First-principles data

At the derived from a search for surface states (r2SCAN+rVV10) level, Mg6SbAsN2 (Fm-3m) shows a semi-local surface gap normalised to the bulk value, E_g,surf/E_g,bulk of 76 %.

According to derived from a search for surface states (r2SCAN), Mg5Zn2O7 (Pmmn) (remark: may differ on a face or cut of like energy) has a semi-local surface gap normalised to the bulk value, E_g,surf/E_g,bulk of 93 %.

At the derived from a search for surface states (r2SCAN) level, RaO (Fm-3m) shows a semi-local surface gap normalised to the bulk value, E_g,surf/E_g,bulk of 92 %.

According to derived from a search for surface states (r2SCAN+rVV10), Si2O3Cl2 (I213) (remark: may differ on a face or cut of like energy; a learned potential puts a cut that couldn't be used 0.12 J/m² lower) has a semi-local surface gap normalised to the bulk value, E_g,surf/E_g,bulk of 77 %.

At the derived from a search for surface states (r2SCAN+rVV10) level, In6As2Se5S (P1) shows a semi-local surface gap normalised to the bulk value, E_g,surf/E_g,bulk of 100 %.

According to derived from a search for surface states (r2SCAN+rVV10), ordered In2Se0.5S2.5 (Pmmn) (remark: may differ on a face or cut of like energy; a learned potential puts a cut that couldn't be used 0.05 J/m² lower; the crystal distorts in a learned potential) has a semi-local surface gap normalised to the bulk value, E_g,surf/E_g,bulk of 100 %.

According to derived from a search for surface states (r2SCAN), rock-salt BaO (Fm-3m) has a semi-local surface gap normalised to the bulk value, E_g,surf/E_g,bulk of 100 %.

At the derived from a search for surface states (r2SCAN+rVV10) level, CdBeSe2 (I-42d) (remark: may differ on a face or cut of like energy) shows a semi-local surface gap normalised to the bulk value, E_g,surf/E_g,bulk of 100 %.

According to derived from a search for surface states (r2SCAN+rVV10), Ag2MgSn2Cl8 (P-1) (remark: may differ on a face or cut of like energy) has a semi-local surface gap normalised to the bulk value, E_g,surf/E_g,bulk of 99 %.

According to derived from a search for surface states (r2SCAN), CaBePF (P4/nmm) has a semi-local surface gap normalised to the bulk value, E_g,surf/E_g,bulk of 95 %.

According to derived from a search for surface states (r2SCAN), Mg2ZnO3 (P-3m1) has a semi-local surface gap normalised to the bulk value, E_g,surf/E_g,bulk of 86 %.

According to derived from a search for surface states (r2SCAN+rVV10), CuAlTe2 (P21/c) has a semi-local surface gap normalised to the bulk value, E_g,surf/E_g,bulk of 93 %.

At the derived from a search for surface states (r2SCAN) level, Be4TeS3 (Pmc21) (remark: may differ on a face or cut of like energy) shows a semi-local surface gap normalised to the bulk value, E_g,surf/E_g,bulk of 93 %.

At the derived from a search for surface states (r2SCAN+rVV10) level, Be7AlAsTe7 (Pmm2) shows a semi-local surface gap normalised to the bulk value, E_g,surf/E_g,bulk of 90 %.

According to derived from a search for surface states (r2SCAN), chalcopyrite-type ZnSiP2 has a semi-local surface gap normalised to the bulk value, E_g,surf/E_g,bulk of 64 %.